Simulation summary

Formula, Symmetry, System, Theory, Remark, Result
Co3Ge2SiTi3, "P3, trigonal", -, r2SCAN+SOC, -, DOS within ~0.4 eV of E_F 0.662 states/eV per atom
aluminum, -, "(0001)-cut slab, thickness of about 12 Å, with substitution of the outermost Al by In", r²SCAN, -, computed band gap E_g 0.0 eV
Ni2Cu3, Immm, "(001) surface, 12.4 Å film", MACE-MPA-0 (machine-learned potential), -, E_surf 1.6 J/m^2
MnPtS3Se, -, 2D slab, WC, doubtful, E_vac − E_CBM 5.6 eV